First-principles data

crystal  symmetry  case  functional  remark  result
Fe3MnPtNi  P4mm  -  DFT (r2SCAN)  -  electronic density of states near the Fermi level (within about 0.2 eV) 0.443 states/eV per atom; spin polarisation in the vicinity of the Fermi level -11.82 %; largest on-site spin moment 3.096 μB
TaC  -  (001) thin film, ca. 11 Å thick, outermost tantalum exchanged for hafnium  DFT-PBE  -  electronic density of states near the Fermi level (within about 0.2 eV) 0.313 states/eV per atom
FeCoB  Fmmm  (110) surface, film thickness 7.1 Å  DFT (r2SCAN)  -  electronic density of states near the Fermi level (within about 0.2 eV) 0.592 states/eV per atom; spin polarisation in the vicinity of the Fermi level -43.17 %; largest on-site spin moment 2.838 μB
bcc Sr  -  -  DFT-PBEsol  -  electronic density of states near the Fermi level (within about 0.2 eV) 1.116 states/eV per atom
L12 PtAu3  Pm-3m  (111) surface, 9.3 Å film  WC  doubtful  electronic density of states near the Fermi level (within about 0.2 eV) 0.500 states/eV per atom
ReSSe  P-3m1  nanosheet, 4 ML  optB88-vdW  -  electronic density of states near the Fermi level (within about 0.2 eV) 0.692 states/eV per atom
TiSi  Cmmm  (100) surface, film thickness 9.0 Å  DFT (LDA)  doubtful  electronic density of states near the Fermi level (within about 0.2 eV) 0.779 states/eV per atom
Al3In  I4/mmm  (100) surface, film thickness 8.4 Å  DFT (LDA)  -  electronic density of states near the Fermi level (within about 0.2 eV) 0.465 states/eV per atom